Calculated properties

Calculations on Cd5ZnSSe5 in Cm (+1.2% uniaxial strain along [010]) with PET-OMat-S (machine-learned potential) yield an average volume per atom of 28.3 Å3/atom.

With PET-OMAD-S (machine-learned potential), we obtain for ordered Sn₀.₃₁₂₅Ge₀.₄₃₇₅Si₀.₂₅ in P3m1 (remark: without LO-TO splitting) a highest phonon wavenumber at q = 0 (without LO–TO splitting) of 409 cm⁻¹.

With PET-OMat-S (machine-learned potential), we obtain for Hg4Zn4S7Se in P3m1 (remark: without LO-TO splitting) a highest phonon wavenumber at q = 0 (without LO–TO splitting) of 314 cm⁻¹.

Calculations on tetragonal molybdenum disilicide with DFT (r2SCAN) yield a lowest Γ-point phonon frequency excluding acoustic modes (imaginary reported as negative) of 279.2 cm⁻¹.

Calculations on tetragonal perovskite barium titanate ([110], [001] shear strain component = +3.6%) with PBE0 (remark: doubtful: the cells may differ in a second way, such as a distortion that only some of them made, so their differences needn't come from the stated change) yield a computed smallest direct gap of 4.737 eV. Measurements on unstrained BaTiO3 (P4mm) find a smallest direct gap of 3.05 eV (298 K, optical absorption).

Calculations on SnZrPb₂O₆ in P4mm with MACE-MPA-0 (machine-learned potential) (remark: without LO-TO splitting) yield a highest phonon wavenumber at q = 0 (without LO–TO splitting) of 683 cm⁻¹.

With HSEsol, we obtain for an isolated sheet of V₂Sn₃O₈ (ε_biax = +2.4% in plane) a computed smallest direct gap of 3.151 eV.

With SevenNet-l3i5 (machine-learned potential), we obtain for Ru₃NbO₈ in Cmmm (+2% isotropic strain within the (100) plane) a strain energy of 12.28 meV/atom and a mean in-plane stress σ∥ (positive = tensile) of 8.149 GPa.

Calculations on an isolated sheet of SnSb₂Te₄ (ε_biax = +2% in plane) with DFT-PBE yield a computed energy band gap of 0.48 eV.

With PBE+D3(BJ), we obtain for BiInSe in P3m1 (+0.8% isotropic strain within the (0001) plane) an a of 4.130 Å, a unit cell dimension c of 22.52 Å, a density ρ of 8.045 g/cc, an average nearest-neighbour interatomic distance of 2.976 Å, a min. In–1NN distance of 2.829 Å and a largest In–ligand distance in the first coordination shell of 3.169 Å.

With DFT-PBEsol, we obtain for FePtNi6 in P4/mmm a formation enthalpy of -0.06 eV per atom.

Calculations on zirconium monogermanide (ZrGe) in Cmcm with DFT-PBEsol yield an average volume per atom of 20.8 Å3/atom.